Computed values

- SnGeSiO6 (No. 3): GGA-PBE (remark: doubtful: it includes the strain energy of another functional's geometry) energy of formation -1.80 eV per atom
- SrSnS3 (No. 194): MACE-MPA-0 (machine-learned potential) energy of formation -0.90 eV per atom